Computed values

1. Br* on Si-terminated tetragonal MoSi2(112) with additional Si preadsorbed at a coverage of 7.3 nm⁻², simulation cell of 1.24 nm² in the surface plane: rev-vdW-DF2 (remark: the surface itself rearranges; the layer rearranges into a lower form than its reference; the search may have missed a lower arrangement of the layer) shortest bond from adsorbate Br to surface Si 2.30 Å
2. atomic Br adsorbed on bare NiSi(010), in the setting Pnma, whose b is the shortest axis, coverage of 0.89 nm⁻²: RPBE (remark: the thin slab distorts; the surface is metastable, as it has a lower form) shortest bond from adsorbate Br to surface Si 2.30 Å
3. atomic Br adsorbed on Si0.5Ge0.5(100)-(2×1), with one H on each dimer atom, coverage 0.82 per nm²: r²SCAN+rVV10 (remark: one random arrangement of the alloy; a bond of the surface opens) shortest bond from adsorbate Br to surface Si 2.24 Å
4. CH3Br adsorbed on the Si-terminated (112) surface of tetragonal WSi2: rev-vdW-DF2 shortest bond from adsorbate Br to surface Si 2.88 Å, C-H bond length within the adsorbate 1.09 Å, C-Br bond length within the adsorbate 1.97 Å